{"formula": "CrTl₃Sb₂Te₆", "sg": "C2/m, monoclinic", "xc": "r2SCAN+rVV10", "density of states at the Fermi energy including spin-orbit interaction [per eV per atom]": 0.05}
{"formula": "Pb₂Pt", "sg": "I4/mcm, tetragonal", "xc": "r2SCAN", "density of states at the Fermi energy including spin-orbit interaction [per eV per atom]": 0.54}
{"formula": "SnTi₃H", "sg": "Pm3̄m, cubic", "xc": "r2SCAN", "density of states at the Fermi energy including spin-orbit interaction [per eV per atom]": 0.92}
{"formula": "YbCmO₄", "sg": "R3̄m, rhombohedral", "xc": "r2SCAN", "density of states at the Fermi energy including spin-orbit interaction [per eV per atom]": 0.66}
{"formula": "ZnPt₂Zr₂", "sg": "P4/mbm, tetragonal", "xc": "r2SCAN", "density of states at the Fermi energy including spin-orbit interaction [per eV per atom]": 0.57, "SOC-corrected cohesive energy [eV atom⁻¹]": 5.50}
{"formula": "AuPt₉Hf₂", "sg": "P4/mmm, tetragonal", "xc": "r2SCAN", "density of states at the Fermi energy including spin-orbit interaction [per eV per atom]": 0.65}
{"formula": "PdPtSn2", "sg": "P21/m", "xc": "r2SCAN", "density of states at the Fermi energy including spin-orbit interaction [per eV per atom]": 0.36}
{"formula": "Pt₂FeO₆", "sg": "P3̄1m, trigonal", "xc": "r2SCAN", "density of states at the Fermi energy including spin-orbit interaction [per eV per atom]": 0.65, "SOC-corrected cohesive energy [eV atom⁻¹]": 4.36}
{"formula": "CrMnAc₂O₆", "sg": "Cmmm, orthorhombic", "xc": "r2SCAN+U", "density of states at the Fermi energy including spin-orbit interaction [per eV per atom]": 0.04}
{"formula": "Al₃Au₆La₂", "sg": "R3̄c, rhombohedral", "xc": "r2SCAN", "density of states at the Fermi energy including spin-orbit interaction [per eV per atom]": 0.49}
{"formula": "Cu2GeTe2S", "sg": "Imm2", "xc": "r2SCAN", "density of states at the Fermi energy including spin-orbit interaction [per eV per atom]": 0.19}
{"formula": "Mo₄W₃Ta", "sg": "Immm, orthorhombic", "xc": "r2SCAN", "density of states at the Fermi energy including spin-orbit interaction [per eV per atom]": 0.42}